AlAs, Sb replacing Al (SbAl), 1E20 defects/cc, defect charge +2, free-carrier scattering off by PBEsol (partly with r²SCAN force constants) + T-matrix and Boltzmann transport (remark: the same calculation in r2SCAN missed its lab check on dopants that give free carriers; the defect's scattering is probably a little low; from a small supercell, whose images affect the defect strongly) -> κ<sub>ph</sub> at T = 200 K 40.4 W/mK, κ<sub>ph</sub> at T = 400 K 23.7 W/mK, κ<sub>ph</sub> at T = 600 K 16.9 W/mK
β-Ga<sub>2</sub>O<sub>3</sub>, Ta replacing Ga (TaGa), octahedral Ga site, +2 charge state, free-carrier scattering neglected, defect concentration 1×10²⁰ cm⁻³, directionally averaged by HSE06 (partly with r²SCAN force constants) + T-matrix and Boltzmann transport (remark: the same calculation in r2SCAN missed its lab check on dopants that give free carriers; the defect's scattering is probably a little low) -> κ<sub>ph</sub> at T = 200 K 18.2 W/mK, κ<sub>ph</sub> at T = 400 K 9.45 W/mK, κ<sub>ph</sub> at T = 600 K 6.57 W/mK